1. NiFeB₂ (space group C2/m, No. 12), neutral Nᵢ, 24-atom supercell, referenced to the pure elements: DFT-PBEsol defect formation energy 3.7 eV
2. Lu4AlNbO10 (space group Cc), neutral O vacancy (site 5 of 10), 32-atom cell, from the pure elements: DFT-r2SCAN defect formation energy 6.6 eV